Computed values

Crystal; Space group; System; Method; Remark; Minimum Mo–Mo nearest-neighbor distance [Å]; Smallest separation between any molybdenum atom and its nearest aluminum neighbour [Å]; Minimum Al–Al nearest-neighbor distance [Å]
Al₅Mo; R3̄c, No. 167; antisite disorder, long-range order parameter S = -0.01, with 1 fully ordered and 0 fully disordered; GGA-PBEsol; a cell changed shape, which a film might not allow; 2.54; 2.58; 2.60